Compound, Symmetry, Theory, Remark, Pugh's ductility index (B/G), Longitudinal wave velocity [km/s], Transverse speed of sound [km/s], Mean sound speed [km/s], Debye temperature TD [K], Lower limit of lattice thermal conductivity [W/(m·K)]
BaCaPt8B2, "P6/mmm, No. 191", r2SCAN, "metallic, and in good metals electrons carry most of the heat", 3.38, 4.04, 1.86, 2.10, 244, 0.66
Y2Ir4AlSn3, P-4m2, r2SCAN, "metallic, and in good metals electrons carry most of the heat", 7.51, 3.98, 1.34, 1.52, 166, 0.50